{"compound": "Mg2 Pb2 Se3 Te1", "space_group": "P1", "method": "DD-RSH-CAM", "calculated widest gap near the Fermi level [eV]": 1.540, "calculated gap between filled and empty levels [eV]": 1.540}
{"compound": "Al2 S1 Si1", "space_group": "I-42d", "system": "Se_S, dopant: Se, 25%", "method": "TASK", "calculated widest gap near the Fermi level [eV]": 1.792, "calculated gap between filled and empty levels [eV]": 1.792}
{"compound": "Ag3 As1 S4", "space_group": "I-42m", "method": "HSE", "calculated widest gap near the Fermi level [eV]": 1.633, "calculated gap between filled and empty levels [eV]": 1.633}
{"compound": "ordered SrSe0.8Te0.2", "space_group": "I4/m", "system": "As_Se, 1 of 16 replaced", "method": "HSE", "calculated widest gap near the Fermi level [eV]": 1.431, "calculated gap between filled and empty levels [eV]": 1.022, "net spin moment of the cell [μB]": 1}